Simulation summary

Compound & Symmetry & System & Theory & Computed band gap [eV] \\
\hline
AlIn3N4 & Amm2 & - & r2SCAN+D3(BJ) & 0.77 \\
TiTaWAl(110) slab & P4mm, No. 99 & 4.6-Å-thick slab & DFT-HSE06 & 0.00 \\
SrHOCl(11-20) slab & P6_3mc, No. 186 & 10.3-Å-thick slab & HISS & 6.53 \\
Pt2Ga2Al(10-10) slab & P-3m1, No. 164 & 11.0-Å-thick slab & DFT-HSE06 & 0.00 \\
TaMoSe4 & Pmma, No. 51 & 2D sheet, 2L & r2SCAN+D3(BJ) & 0.00 \\
InGa4P4Sb & Imm2, No. 44 & - & DFT-r2SCAN & 0.49 \\
TaRh2Al(110) slab & P4/mmm, No. 123 & 6.1-Å-thick slab & DFT-HSE06 & 0.00 \\
Fe2IrRh6(001) slab & C2/m, No. 12 & 6.4-Å-thick slab & DFT-PBEsol & 0.00 \\